First-principles data

Formula; Space group; System; Theory; Remark; Result
discandium carbide; P-3m1; substitutional O impurity at the C site, site fraction 1/9; optPBE-vdW; -; density of states within about 0.4 eV of the Fermi energy 0.880 states/eV per atom
LaZn2GaGe; Cmme; substitutional Ni impurity at the Ge site, site fraction 1/6; hybrid DFT (HSE06); -; density of states within about 0.4 eV of the Fermi energy 0.235 states/eV per atom
Nb2AgF12; P-1; -; r²SCAN+D3(BJ); -; density of states within about 0.4 eV of the Fermi energy 0.192 states/eV per atom
Ta2WMoSe8; P-6m2; neutral missing Se atom (site 2 of 4), 36-site supercell; r²SCAN-L; -; density of states within about 0.4 eV of the Fermi energy 0.406 states/eV per atom
Ta4AlS8; I-4m2; -; MN15-L; -; density of states within about 0.4 eV of the Fermi energy 0.442 states/eV per atom
SrCuO2; Cmcm; Y substituting for Sr, 1 in 8; hybrid DFT (HSE06); -; density of states within about 0.4 eV of the Fermi energy 0.161 states/eV per atom
Sc12TiIn3; P4/mmm; -; DFT-PBEsol; -; density of states within about 0.4 eV of the Fermi energy 1.399 states/eV per atom
Pt5Cu6; P1; neutral Cu-on-Pt antisite (site 4 of 5), 33-atom cell; DFT (r2SCAN); -; density of states within about 0.4 eV of the Fermi energy 0.615 states/eV per atom
L21 TiCu2Al; -; substitutional Fe impurity at the Ti site, site fraction 1/8; AM05; -; "density of states within about 0.4 eV of the Fermi energy 0.497 states/eV per atom; spin polarization near the Fermi level -6.90 %; cell spin magnetic moment 4.172 μ_B; maximum local spin moment 2.777 μ_B"
Ta2GaC MAX phase; P6_3/mmc; substitutional Zn impurity at the Ta site, site fraction 1/16; DFT (r2SCAN); -; density of states within about 0.4 eV of the Fermi energy 0.308 states/eV per atom
Cr5Ir; P4/mmm; substitutional Ni impurity at the Ir site, site fraction 1/4; DFT-PBEsol; -; "density of states within about 0.4 eV of the Fermi energy 1.088 states/eV per atom; spin polarization near the Fermi level 5.59 %; cell spin magnetic moment 3.035 μ_B; maximum local spin moment 0.455 μ_B"
Sc6P2As3Sb; C2/m; Sn substituting for P, 1 in 6; DFT (LDA); -; density of states within about 0.4 eV of the Fermi energy 0.242 states/eV per atom
Y2Pt3AuAl4; P-4m2; substitutional Pd impurity at the Pt site (4-fold site), site fraction 1/12; hybrid DFT (HSE06); -; density of states within about 0.4 eV of the Fermi energy 0.483 states/eV per atom
LuY2Co9; R-3m; -; N12; -; "density of states within about 0.4 eV of the Fermi energy 1.379 states/eV per atom; spin polarization near the Fermi level -53.40 %; maximum local spin moment 1.348 μ_B"
Mn3SnC; Pm-3m; substitutional Ge impurity at the C site, site fraction 1/8; DFT (r2SCAN); -; "density of states within about 0.4 eV of the Fermi energy 0.564 states/eV per atom; spin polarization near the Fermi level -33.53 %; maximum local spin moment 3.591 μ_B"
TiAl2; I4_1/amd; neutral missing Al atom (next to 8 Al and 4 Ti), 24-site supercell; DFT-PBEsol; -; density of states within about 0.4 eV of the Fermi energy 0.513 states/eV per atom
V3Co7; C2/m; -; DFT (r2SCAN); -; density of states within about 0.4 eV of the Fermi energy 0.896 states/eV per atom
Sn3Si5C3Ge5; Pm; P substituting for Ge (site 1 of 5), 1 in 10; DFT-PBEsol; -; density of states within about 0.4 eV of the Fermi energy 0.156 states/eV per atom
YB6; Pm-3m; K substituting for Y, 1 in 4; DFT (r2SCAN); -; density of states within about 0.4 eV of the Fermi energy 0.084 states/eV per atom
Pd2Cu2Sn; C2/m; substitutional Zn impurity at the Pd site, site fraction 1/12; hybrid DFT (HSE06); -; density of states within about 0.4 eV of the Fermi energy 0.264 states/eV per atom
BaMg2Au2; I4/mmm; substitutional Ni impurity at the Au site, site fraction 1/10; r²SCAN+rVV10; -; density of states within about 0.4 eV of the Fermi energy 0.494 states/eV per atom
tin ditelluride; P6_3mc; substitutional Bi impurity at the Sn site, site fraction 1/8; DFT (LDA); -; density of states within about 0.4 eV of the Fermi energy 0.588 states/eV per atom
Pd3S; Cmcm; substitutional Cd impurity at the Pd site (10-fold site), site fraction 1/24; DFT (r2SCAN); -; density of states within about 0.4 eV of the Fermi energy 0.485 states/eV per atom
ZnSn2; Fm-3m; substitutional Li impurity at the Zn site, site fraction 1/8; DFT-PBEsol; doubtful; density of states within about 0.4 eV of the Fermi energy 0.329 states/eV per atom